Computed values

trigonal WTiSi [#156] | r2SCAN | density of states within about 0.2 eV of the Fermi level 0.468 states/eV per atom | mean Fermi velocity 2.345 10⁵ m/s | Drude plasma energy (mean over directions) 2.344 eV | Drude plasma energy (in the basal plane) 2.370 eV | Drude plasma energy (along c) 2.290 eV | resistivity times mean free path, ρλ (mean over directions) 31.25 10⁻¹⁶ Ω m²
rhombohedral RhPt [#166] | r²SCAN+rVV10 | density of states within about 0.2 eV of the Fermi level 1.634 states/eV per atom | mean Fermi velocity 4.395 10⁵ m/s